Simulation summary

compound	case	theory	remark	principal ²⁹Si hyperfine value (smallest in size) [MHz]	principal ²⁹Si hyperfine value (middle in size) [MHz]	principal ²⁹Si hyperfine value (largest in size) [MHz]
c-Si	Sn–In complex (Sn_Si–In_Si), charge 0, spin 1/2, about C3v symmetry, nucleus: Si with 4 Si at 2.35 to 2.36 Å, 5.86 Å from the atom with the most spin, mean of 3 alike	HSE06 hybrid DFT	the isotropic part lacks core polarization	-4.26	-4.58	-10.7